Computed values

silicon carbodiimide nitride (Si$_2$CN$_4$) (Aea2), Co-on-C substitution (CoC) / r2SCAN (remark: this charge state isn't settled) / Q$_{Bader}$(Co), q = +1: 1.27 e / Q$_{Bader}$(Co), q = -1: 0.92 e
amorphous In-Ga-Zn-O (In:Ga:Zn = 2:3:1), O atom (bonded to 4 In; to 3 In without the defect; 3.41 Å from the defect) at an O vacancy with one H 4.2 Å away (charge -1; as H on metal; the missing O was bonded to 2 In and 2 Ga; the metals nearest to the vacant site are In at 1.6 Å, Zn at 1.8 Å, Ga at 1.9 Å, Ga at 3.1 Å and Ga at 3.6 Å) / r2SCAN (remark: not checked against measurements; a learned potential made the glass; it may ionize in a larger cell; metals trap two of the electrons, and in HSE06 such forms are almost never as stable as charge +1; without the cell's charged background, about 0.2 eV higher per unit of positive charge; with the core hole its sign may differ) / initial-state O 1s core-level binding energy shift relative to the O average in the defect-free film: -0.31 eV / change in the atom's initial-state O 1s binding energy on introducing the defect: 0.14 eV
aluminium nitride (AlN), aluminum–nitrogen divacancy (VAl–VN), μ$_{tot}$(q = 0) = 0 μB, μ$_{tot}$(q = -1) = 1 μB / HISS (remark: a lower electronic state was found; such values missed their lab check) / photoluminescence linewidth at 0 K for recombination of a conduction-band electron with the defect in charge state 0: 0.57 eV / FWHM at 0 K of the luminescence from hole capture by a centre of charge -1: 0.56 eV
tetragonal germanium oxide, Co-on-Ge substitution (CoGe), charge -2, spin 3/2, about D2h symmetry, nucleus: Ge with 6 O at 1.81 to 1.96 Å, 3.4 Å from the atom with the most spin, mean of 4 alike / r²SCAN on HSE06 geometries (remark: the isotropic part lacks core polarization) / isotropic ⁷³Ge hyperfine constant: -1.23 MHz / b(⁷³Ge) (hyperfine tensor with A∥ = a + 2b): -0.07 MHz
amorphous MgAl2O4, reaction Mg-O + HF → Mg-F + H-O of one molecule with one Mg-O bond, at one 2.01 Å bond picked for a low transition state, with the attacked Mg bonded to 5 O, and the leaving O to 2 Al and 1 Mg at angles of 98° and 151° to the bond / transition-state theory on r²SCAN+rVV10 (remark: not checked against measurements; a learned potential made the glass; other bonds change too; includes the molecule's move from another atom, where it may react more easily; the attacked bond doesn't fully break; no tunnelling or back reaction) / log10 of the attempt frequency in s⁻¹ at 25 °C, including the zero-point energy factor: 12.6 / log10 of the attempt frequency in s⁻¹ at 400 °C, including the zero-point energy factor: 12.6 / log10 of the attempt frequency in s⁻¹ at 900 °C, including the zero-point energy factor: 12.6
product adduct in the gas-phase ligand-exchange reaction of AlF$_3$ with SiH(CH$_3$)$_3$ to give AlHF$_2$ and SiF(CH$_3$)$_3$, spin multiplicity 1 / ωB97M-V//ωB97X-D3(BJ) (remark: not checked against measurements) / relative enthalpy ΔH at 298 K (isolated reactants taken as zero): -81.2 kJ/mol
m-zirconium oxide, Y–H complex (Y$_{Zr}$–H$_{i}$), charge -1, spin 1/2, about C1 symmetry, nucleus: Y with 7 O at 2.16 to 2.36 Å, part of the defect, 4.25 Å from the atom with the most spin / HSE06 (remark: hardly checked against measurements for such a metal; this charge is never the stable one; the isotropic part lacks core polarization) / isotropic part of the ⁸⁹Y hyperfine tensor: -0.06 MHz / Y-89 axial HFCC b (A∥ = a$_{iso}$ + 2b): -0.03 MHz
alpha-aluminium oxide, Cl–Si complex (ClO–SiAl), charge +1, spin 1/2, about C1 symmetry, nucleus: Al with 5 O at 1.78 to 2.01 Å and 1 Cl at 2.12 Å, 4.1 Å from the atom with the most spin / HSE06 (remark: this charge is never the stable one; the isotropic part lacks core polarization) / isotropic ²⁷Al HFCC: 20.2 MHz / ²⁷Al dipolar hyperfine coupling b (A$_∥$ = a$_{iso}$ + 2b): 1.52 MHz
amorphous In-Ga oxide (In:Ga = 3:1), O atom (bonded to 2 In and 1 Ga; 3.35 Å from the defect) at an O vacancy (charge +2; the missing O was bonded to 2 In and 1 Ga; nearest metals In at 2.3 Å, Ga at 2.3 Å, In at 2.4 Å, Ga at 3.2 Å and In at 3.4 Å) / r2SCAN (remark: not checked against measurements; a learned potential made the glass; includes a lasting rearrangement of the glass; without the cell's charged background, about 0.2 eV higher per unit of positive charge; with the core hole its sign may differ) / initial-state O 1s core-level binding energy shift relative to the O average in the defect-free film: 0.02 eV / change in the atom's initial-state O 1s binding energy on introducing the defect: 0.23 eV
zircon-type hafnium orthosilicate, Al–H complex (Al$_{Si}$–H$_{i}$), charge -1, spin 1/2, about C1 symmetry, nucleus: O with 1 Si at 1.64 Å and 2 Hf at 2.10 to 2.32 Å, 1.92 Å from the atom with the most spin / PBEsol on HSE06 geometries (remark: this charge is never the stable one) / isotropic ¹⁷O HFCC: -51.4 MHz / anisotropic ¹⁷O hyperfine coupling constant b (A∥ = a + 2b): -20.2 MHz / ¹⁷O quadrupole coupling constant: -2.38 MHz / spin density integrated over the atom's Voronoi cell: 0.120 electrons
germanium (Ge), Sn–Li complex (Sn$_{Ge}$–Li$_{i}$), at the measured lattice, charge +1, C2v symmetry, local vibrational mode: the highest of 3 / r2SCAN / harmonic vibrational frequency: 378 cm⁻¹ / vibrational wavenumber in the harmonic approximation using a cell with 64 sites and a single k point: 383 cm⁻¹ / harmonic wavenumber ν̃ of the ⁶Li-labeled defect (⁶Li replacing ⁷Li): 404 cm⁻¹
cubic diamond (carbon), Ru$_{i}$ migration, path: the lowest for long-range travel, charge 0 / r2SCAN (remark: a change of spin could lower the barrier) / migration energy ΔE$_m$: 4.24 eV
the gas-phase dissociative electron attachment e⁻ + W(CO)5(py) → W(CO)5⁻ + pyridine, py: pyridine / r²SCAN-D4//ωB97X-D3(BJ) (remark: not checked against measurements) / thermochemical threshold at 0 K: -0.69 eV
cubic yttrium(III) oxide, Al–O complex (Al$_{Y}$–O$_{i}$), Y site (6 × O, 2.25–2.33 Å), q = 0 / r2SCAN / net Bader charge of one yttrium atom located 4.0 Å from the centre of the defect: 2.19 e / net Bader charge of one oxygen atom located 5.1 Å from the centre of the defect: -1.46 e / net Bader charge of one oxygen atom located 5.5 Å from the centre of the defect: -1.47 e
rhenium (Re) (P6$_3$/mmc), F$_{i}$ migration, along the slowest direction, in the (001) plane / RPBE + harmonic transition-state theory on rescaled r²SCAN geometries and vibrations (remark: not checked against measurements; most of the impurity would be trapped at vacancies, so a measured diffusivity would be lower; reaching this path from the most stable site may cost more) / log10 of the diffusion coefficient in m²/s at 100 °C: -25.0 / log10 of the diffusion coefficient in m²/s at 400 °C: -16.6 / log10 of the diffusion coefficient in m²/s at 800 °C: -12.7 / Arrhenius activation energy E$_a$ of diffusion at 400 °C: 1.39 eV / base-10 logarithm of the Arrhenius prefactor for diffusion in m²/s at 400 °C: -6.2
fifth transition state in the aqueous oxidation of the Ge-Sn bond of GeF3-SnH3 (a cluster model of GeSn) by HO2⁻, 3 further explicit waters, etchant at 1 mol/L, multistep oxidation; at this point: Ge-O forms, O-O breaks and H transfer / ωB97M-V/SMD//B3LYP-D4 (remark: probably too high, as this functional overestimates saddles with a long O-O bond) / Ge-Sn WBO (bond to leaving group): 0.13 / IAO atomic charge at the Ge centre: 1.19 e / q$_{IAO}$(leaving Sn): 0.99 e / Wiberg bond order of the Ge–O bond being formed: 0.54
reaction Zr(CH3O)(MeCp)2(CH3)* + H* → Zr(CH3O)(MeCp)2* + CH4* on Si-terminated ZrSi2(021) (axes c < a < b) / r²SCAN+rVV10//rev-vdW-DF2 (remark: the same calculation in rev-vdW-DF2 missed its lab check; the saddle is only one stage's, and another may be higher; DFT didn't follow the whole path) / activation energy relative to the separately adsorbed reactants: 1.82 eV
hydrolysis of the Ge-Ge bond in Ge(OH)F$_2$-GeH$_3$ (a cluster model of germanium) in aqueous solution, 3 additional explicit water molecules, pure water, associative mechanism / LC-ωPBE-D3(BJ)/SMD//B3LYP-D4 (remark: this method missed its lab check; the change with temperature is unreliable; ωB97M-V's barriers for Ge and SiGe are far above those from measured etch rates) / log10 of the reaction rate per bond in 1/s from the Eyring equation for pure water at 80 °C: -16.7 / log10 of the reaction rate per bond in 1/s from the Eyring equation for pure water at 160 °C: -12.9
rutile SnO2 (P42/mnm), vanadium (V, which isn't a vacancy) on Sn's site, charge 0, spin 1/2, about D2h symmetry, nucleus: Sn with 6 O at 2.05 to 2.08 Å, 3.17 Å from the atom with the most spin, mean of 2 alike / r²SCAN on HSE06 geometries / spin density integrated over the atom's Voronoi cell: 0.011 electrons
subsurface interstitial O under the ferromagnetic Ni(111) surface, 2 O* per cell, areal density 4.2 nm⁻², weakest-binding one moved to its minimum-energy site in the first 2.15 Å under the surface, other O* staying adsorbed / r²SCAN+rVV10 on rescaled rev-vdW-DF2 geometries (remark: the same calculation in rev-vdW-DF2 missed its lab check on pure metals) / ΔE vs. O(ads): 2.63 eV
amorphous In-Zn-O with In:Zn = 2:1, In atom (neighbours O at 2.06, 2.12, 2.16, 2.29 and 2.38 Å; H at 1.87 Å; nearest metal In at 3.23 Å; 1.87 Å from the defect) at an O vacancy holding one H (charge +1; as H on metal; the missing O was bonded to 4 In; nearest metals In at 1.9 Å, In at 2.1 Å, In at 2.4 Å, In at 2.6 Å and In at 3.3 Å) / HSE06 on r²SCAN geometries (remark: such values missed their lab check, which had only other elements; a learned potential made the glass) / quadrupole coupling constant C_Q of ¹¹⁵In: -223 MHz / quadrupolar asymmetry: 0.45
N on Si's site with added H near the interface of pseudomorphic Si0.75Ge0.25 on Si(001), 7.9 Å from interface 1 on the Si$_{0.75}$Ge$_{0.25}$ side / HSE06 (remark: one site in one model; the passivant doesn't stay bonded at the defect; not checked against measurements) / E$_{pass}$ (vs. H$_2$ molecules, E$_F$ at Si$_{0.75}$Ge$_{0.25}$ midgap, exothermic if negative): -0.42 eV
β-Si$_3$N$_4$(0001) (NH$_2$: 6.0 nm⁻², NH: 6.0 nm⁻²), band of the symmetric C-H stretch of CH3 bonded to C (2 modes per cell) at the reacting site after the step Ru(dmbd)(CO)3 → Ru(dmbd)(CO)2* + CO (dmbd = 2,3-dimethylbutadiene), 1.5 nm² supercell / PBEsol (remark: such values missed their lab check in r2SCAN+rVV10; the product may have lower forms) / intensity-weighted band center in the harmonic approximation: 2939 cm⁻¹
tetragonal strontium titanium oxide (I4/mcm), Rh-on-Ti substitution (RhTi), charge 0, spin 1/2, about C1 symmetry, nucleus: O with 1 Rh at 1.93 Å, 1 Ti at 2.02 Å and 3 Sr at 2.65 to 2.75 Å, 1.93 Å from the atom with the most spin / HSE06 (remark: some of the distortion may be the host's own) / smallest-magnitude principal value of the ¹⁷O hyperfine tensor: 8.99 MHz / ¹⁷O principal hyperfine coupling constant (middle by magnitude): 10.4 MHz / largest-magnitude principal value of the ¹⁷O hyperfine tensor: -42.9 MHz / core correction A$_{1c}$ to the ¹⁷O Fermi-contact hyperfine coupling: 14.0 MHz
amorphous In-Zn-O with In:Zn = 1:2, O atom (bonded to 2 In and 2 Zn; 3.37 Å from the defect) at interstitial H (charge +1; as a hydroxyl; nearest metals Zn at 2.5 Å, In at 2.6 Å, Zn at 2.6 Å, Zn at 2.6 Å and In at 3.0 Å) / r2SCAN (remark: such values missed their lab check; a learned potential made the glass; includes a lasting rearrangement of the glass) / ¹⁷O quadrupole coupling constant (C_Q): -2.05 MHz / quadrupolar asymmetry: 0.62
a-SiO$_2$ with a surface fluorine concentration of 4.1 at./nm², etch step (*O)2SiF2 + NF3(g) → (*O)SiF3 + *ONF2 (NF3 breaking the Si-O back bond), Si site with initial bond lengths Si-F 1.56, 1.58 Å and Si-O 1.60, 1.61 Å, breaking the 1.61 Å bond, 1.45 nm² cell / transition-state theory on rev-vdW-DF2//r²SCAN+rVV10 (remark: r2SCAN+rVV10 missed its lab check on barriers; a lower path may exist; one patch of a glass that a learned potential made; one site of one small amorphous model; the surface is metastable, as it has a lower form) / common logarithm of the rate in s⁻¹ per empty site for crossing the barrier from the gas at 1 Torr and 25 °C: -25.4 / common logarithm of the rate in s⁻¹ per empty site for crossing the barrier from the gas at 1 Torr and 250 °C: -13.4 / common logarithm of the rate in s⁻¹ per empty site for crossing the barrier from the gas at 1 Torr and 600 °C: -6.8 / log10(k/s⁻¹) for barrier crossing from the adsorbed state at 25 °C: -18.5 / log10(k/s⁻¹) for barrier crossing from the adsorbed state at 250 °C: -5.2 / log10(k/s⁻¹) for barrier crossing from the adsorbed state at 600 °C: 1.9
SiO$_2$ on Si(110), Si dangling bond (backed by three Si, a centre of the Pb family) with added Cl near the interface, 0.8 Å from interface 2 on the Si side / HSE06 (remark: one site in one model; shallow levels aren't counted; a lower structure may be missing) / single stable charge state over the full range of E$_F$ in the Si gap: 0.00 e
bixbyite In2O3 (Ia-3), Mo on In's site next to a vacancy of In, on the In site with 6 O neighbours at a mean 2.19 Å and the In site with 6 O neighbours at a mean 2.19 Å, net spin 0 μB at charge +2 and 1 μB at charge +1, in a metastable form at charge +1 / HSE06 (remark: one charge is never the lowest (negative U); from an extrapolated curve; such barriers missed their lab check, and real ones can be far lower) / activation barrier for capture of an electron at charge +2, Marcus model: 0.06 eV
Si2N2O (Cmc21), B on Si's site next to P on Si's site, charge +1, spin 1/2, about C1 symmetry, nucleus: B with 1 O at 1.43 Å and 3 N at 1.54 to 1.66 Å, part of the defect, 1.66 Å from the atom with the most spin / r²SCAN on HSE06 geometries (remark: not fully relaxed; in a test radical the isotropic part was over 25% off the all-electron value) / a$_{iso}$(¹¹B): -17.4 MHz / ¹¹B anisotropic hyperfine constant b (A∥ = a + 2b): 1.64 MHz
Dy2O3 (Ia-3), interstitial Ar, with the pure elements as reservoirs / rev-vdW-DF2 with HSE06 band edges (remark: a lower state may be missing; the guest's 4f shell is frozen; not checked against measurements) / defect formation energy E^f for a mid-gap Fermi level: 3.85 eV / stable charge state q at midgap E$_F$: 0.00 e
Ti2AlC (P63/mmc), F migration by the interstitial mechanism / RPBE on rescaled r²SCAN geometries (remark: not checked against measurements) / migration energy for three-dimensional diffusion excluding zero-point energy: 4.95 eV / activation energy for three-dimensional migration including r2SCAN zero-point energy: 4.96 eV
the aqueous cleavage of the Hf-O bond of Hf(OH)3-OHf(OH)3 (a cluster model of HfO2) by HF2⁻, 6 further explicit waters, etchant at 1 mol/L, a path on which the metal first binds the new group / ωB97M-V/C-PCM//B3LYP-D4 (remark: this method missed its lab check; includes the metal's uptake of water; the metal may hold too few waters; forms with a further bridge, which can be much lower, were left out) / relative Gibbs energy of the post-reaction complex (25 °C, separated reactants as zero): -245.8 kJ/mol